Simulation summary

r²SCAN run on Si2 W1 [I4/mmm], Co_i diffusion (remark: not checked against measurements) finished: migration energy along [001] = 4.04 eV, upper bound on the migration barrier for three-dimensional diffusion = 4.07 eV
HSE06 run on alpha-Ge, S_i diffusion, path: the lowest for long-range travel, charge 0 finished: migration barrier E_m = 1.45 eV
RPBE run on silicon adatom on a (001)-oriented, Si-terminated surface of MnP-structure RhSi, most stable bulk-truncated termination (remark: the same calculation in r2SCAN missed its lab check on pure metals' adatoms; its lowest form is Si vacancy plus 2 × Si adatom; a lower form of the defect may exist; this ideal face wouldn't be stable in equilibrium) finished: migration barrier along [010] = 0.81 eV, E_m along [010] (from the lowest metastable state on the path) = 0.71 eV
r²SCAN run on rock-salt ZrN [Fm-3m], O–vacancy pair moving on the N sublattice, path: the lowest for long-range travel (remark: not checked against measurements) finished: migration barrier E_m = 3.57 eV
r²SCAN run on diffusion of the Co self-interstitial in bulk CoAl (remark: this method missed its lab check; the host has moments that may be an artifact; not relaxed in its magnetic state) finished: migration activation energy = 0.58 eV
RPBE run on Ni2 Si1 [Pnma], Ni self-interstitial (remark: the same calculation in r2SCAN missed its lab check on diffusion in compounds) finished: migration energy along a = 0.28 eV, total activation enthalpy of diffusion along [100], ΔH_f + ΔH_m, at stoichiometry and 300 °C = 3.28 eV, migration barrier along b = 0.25 eV, activation energy for diffusion along b (formation + migration), stoichiometric crystal at 300 °C = 3.24 eV, migration barrier along c = 0.28 eV, c-axis diffusion activation energy Q, E_f + E_m, stoichiometric composition at 300 °C = 3.28 eV
r²SCAN run on c-In2O3, Fe_i diffusion, path: the lowest for long-range travel, charge +3 (remark: not checked against measurements) finished: migration barrier E_m = 1.04 eV, pressure derivative of the migration barrier, dE_m/dP = 6.2 Å^3
PBEsol run on Al surface vacancy on CsCl-structured NiAl(100) with Al termination, most stable bulk-truncated termination (remark: the same calculation in r2SCAN missed its lab check on pure metals' adatoms; this ideal face wouldn't be stable in equilibrium) finished: diffusion barrier E_m = 0.74 eV
RPBE on r2SCAN geometries run on TaSi2 [P6222], Au migration by the vacancy mechanism, on Ta's site, paired with a vacancy of Ta (remark: not checked against measurements; an upper bound; activation energies built on it missed their lab check) finished: migration energy along [010] = 5.08 eV, upper limit of the migration energy within the (100) plane = 5.19 eV, upper bound on the migration barrier for three-dimensional diffusion = 5.27 eV, highest transition-state energy among the impurity hops, referenced to the ground-state impurity–vacancy complex = 4.16 eV
r²SCAN run on Re [P63/mmc], Al diffusing by the vacancy mechanism, Re-site substitutional–vacancy pair, vacancy also on the Re site (remark: not checked against measurements) finished: migration energy for three-dimensional diffusion = 1.71 eV, highest transition-state energy among the impurity hops, referenced to the ground-state impurity–vacancy complex = 1.20 eV, E_b(solute–vacancy), with E_b > 0 for attraction = 0.17 eV
PBEsol run on fluorite CaF2, Cl–vacancy pair moving on the F sublattice, path: the lowest for long-range travel, charge +1 (remark: not checked against measurements) finished: migration barrier E_m = 0.45 eV, pressure derivative of the migration barrier, dE_m/dP = 3.9 Å^3, strain derivative of the migration barrier for biaxial strain in the (001) plane (tensile positive), minimum over orientations = -49 meV/%, maximum ∂E_m/∂ε_biax over orientations, (001) plane, tensile strain positive = -1 meV/%, lower limit over orientations of the slope of hopping barrier versus tensile strain, uniaxial loading along [110] = -55 meV/%, (∂E_m/∂ε)_max over orientations, uniaxial stress along [110], tension positive = 30 meV/%
PBEsol run on diffusion of the Si self-interstitial in bulk CoSi2 (remark: the same calculation in r2SCAN missed its lab check; the defect's lowest form includes an antisite, and might come apart) finished: migration activation energy = 2.79 eV
HSE06 run on zinc-blende SiGe [F-43m], interstitial vanadium diffusion, an ordered alloy, path: the lowest for long-range travel, charge +2 (remark: not checked against measurements) finished: migration barrier E_m = 1.43 eV, pressure derivative of the migration barrier, dE_m/dP = 8.4 Å^3, strain derivative of the migration barrier for biaxial strain in the (001) plane (tensile positive), minimum over orientations = -63 meV/%, maximum ∂E_m/∂ε_biax over orientations, (001) plane, tensile strain positive = -46 meV/%, lower limit over orientations of the slope of hopping barrier versus tensile strain, uniaxial loading along [110] = -43 meV/%, (∂E_m/∂ε)_max over orientations, uniaxial stress along [110], tension positive = -2 meV/%
PBEsol run on Al3 Ni5 [Cmmm], Al self-interstitial, with lattice parameters ordered a < b (remark: the same calculation in r2SCAN missed its lab check on diffusion in compounds; its lowest form is Al on Ni's site plus Ni interstitial; a lower path may exist) finished: migration energy along a = 0.91 eV, total activation enthalpy of diffusion along [100], ΔH_f + ΔH_m, at stoichiometry and 300 °C = 4.86 eV, migration barrier along the a axis relative to the lowest metastable state on the path = 0.49 eV, saddle-point energy relative to the unreconstructed defect, along a = 0.48 eV, migration barrier along b = 1.52 eV, activation energy for diffusion along b (formation + migration), stoichiometric crystal at 300 °C = 5.46 eV
PBEsol run on corundum (Al2O3), Ge_i diffusion, path: the lowest for long-range travel within one plane, charge 0 (remark: not checked against measurements) finished: migration barrier E_m = 1.98 eV, pressure derivative of the migration barrier, dE_m/dP = 5.8 Å^3, strain derivative of the migration barrier for biaxial strain in the (001) plane (tensile positive) = -146 meV/%, lower limit over orientations of the slope of hopping barrier versus tensile strain, uniaxial loading along [100] = -142 meV/%, (∂E_m/∂ε)_max over orientations, uniaxial stress along [100], tension positive = 76 meV/%
r²SCAN run on Ni1 Si1 [Pnma], Li diffusing by the vacancy mechanism, Si-site species + V_Si pair, cell setting with b < a < c (remark: not checked against measurements; activation energies built on it missed their lab check) finished: migration energy along [010] = 1.15 eV, upper bound on the migration barrier for three-dimensional diffusion = 1.51 eV, highest transition-state energy among the impurity hops, referenced to the ground-state impurity–vacancy complex = 0.36 eV
PBEsol run on Si adatom on Si/Ti-terminated C54 TiSi2(100), ideal cut, with a the shortest axis and c the longest (remark: the same calculation in r2SCAN missed its lab check on pure metals' adatoms; a lower path may exist; this ideal face wouldn't be stable in equilibrium; the path runs obliquely to this direction) finished: migration barrier along [0-11] = 1.29 eV, migration energy E_m for motion across [0-11] = 1.29 eV
optB86b-vdW on r2SCAN geometries run on B2 Zr1 [P6/mmm], Co diffusing by the vacancy mechanism, Zr-site substitutional–vacancy pair, vacancy also on the Zr site (remark: not checked against measurements; an upper bound; a lower path may be missing; activation energies built on it missed their lab check) finished: barrier to migration parallel to the (001) plane = 4.30 eV, highest transition-state energy among the impurity hops, referenced to the ground-state impurity–vacancy complex = 1.47 eV
RPBE run on diffusion of the Al vacancy along the Σ7 (321)[-111] symmetric tilt grain boundary in CsCl-type RuAl (remark: not checked against measurements) finished: migration barrier along [-111] = 2.48 eV, migration barrier along [1-45] = 2.61 eV
RPBE run on Al3 Os2 [I4/mmm], V_Os-V_Al divacancy (remark: the same calculation in r2SCAN missed its lab check on diffusion in compounds; a lower path may exist; uses lower magnetic states in which it wasn't relaxed) finished: basal-plane migration energy = 1.43 eV, Q⊥c (formation plus migration), stoichiometric crystal at 300 °C = 4.44 eV, migration barrier along c = 3.55 eV, c-axis diffusion activation energy Q, E_f + E_m, stoichiometric composition at 300 °C = 6.56 eV
PBEsol run on C [Fd-3m], Ag migration by the interstitial mechanism, path: the lowest for long-range travel, charge 0 (remark: a change of spin could lower the barrier) finished: migration barrier E_m = 5.90 eV
r²SCAN run on wurtzite AlN [P63mc], S migration by the interstitial mechanism, path: the lowest for long-range travel within one plane, charge -2 (remark: depends on the cell's size; not checked against measurements) finished: migration barrier E_m = 1.19 eV
RPBE run on Hf vacancy on the Hf/Si-terminated (001) surface of FeB-type HfSi, most stable bulk-truncated termination (remark: the same calculation in r2SCAN missed its lab check on pure metals' adatoms; this ideal face wouldn't be stable in equilibrium) finished: migration barrier along [010] = 1.71 eV, Arrhenius activation energy for diffusion (formation + migration) in direction [010], stoichiometric material at 300 °C = 2.31 eV
RPBE on r2SCAN geometries run on NbB2 [P6/mmm], Co migration by the vacancy mechanism, on Nb's site, paired with a vacancy of Nb (remark: not checked against measurements; an upper bound; a lower path may be missing; activation energies built on it missed their lab check) finished: barrier to migration parallel to the (001) plane = 4.60 eV, upper bound on the migration barrier for three-dimensional diffusion = 6.58 eV, highest transition-state energy among the impurity hops, referenced to the ground-state impurity–vacancy complex = 1.24 eV
HSE06 on r2SCAN geometries run on TaB2 [P6/mmm], Cu migration by the interstitial mechanism (remark: not checked against measurements; a hybrid on so coarse a k-mesh is unreliable in a metal) finished: migration energy for three-dimensional diffusion = 3.63 eV
PBEsol run on rhombohedral LaAlO3 [R-3c], C_i diffusion, path: the lowest for long-range travel within one plane, charge +4 (remark: not checked against measurements) finished: migration barrier E_m = 1.83 eV
PBEsol run on 4H-SiC, N–vacancy pair moving on the C sublattice, path: the lowest for long-range travel within one plane, charge -1 (remark: not checked against measurements) finished: migration barrier E_m = 3.37 eV
HSE06 run on hexagonal La2O3, In–vacancy pair moving on the La sublattice, path: the lowest for long-range travel within one plane, charge -3 (remark: not checked against measurements) finished: migration barrier E_m = 1.52 eV
PBEsol on r2SCAN geometries run on N1 Ti2 [P42/mnm], Sn_i diffusion (remark: not checked against measurements) finished: migration energy along [001] = 0.63 eV, migration energy for three-dimensional diffusion = 2.30 eV, transition-state solution energy of Sn, highest saddle, vs. elemental bulk Sn = 6.73 eV
PBEsol run on homoepitaxial Cu adatom on fcc Cu(210), bulk-truncated surface, enlarged supercell with 180 sites (remark: the same calculation in r2SCAN missed its lab check; this ideal face wouldn't be stable in equilibrium) finished: migration barrier along [001] = 0.76 eV, migration energy E_m for motion across [001] = 0.91 eV
PBEsol run on silicon vacancy on the nickel/silicon-terminated (110) face of L1_2-ordered Ni3Si, most stable bulk-truncated termination (remark: the same calculation in r2SCAN missed its lab check on pure metals' adatoms; a lower path may exist) finished: migration barrier along [001] = 1.81 eV, Arrhenius activation energy for diffusion (formation + migration) in direction [001], stoichiometric material at 300 °C = 2.81 eV
PBEsol run on Sc adatom on (211)-oriented L12 Al3Sc with a mixed Al/Sc outermost layer, most stable bulk-truncated termination (remark: the same calculation in r2SCAN missed its lab check on pure metals' adatoms) finished: migration barrier along [01-1] = 0.21 eV, Arrhenius activation energy for diffusion (formation + migration) in direction [01-1], stoichiometric material at 300 °C = 1.57 eV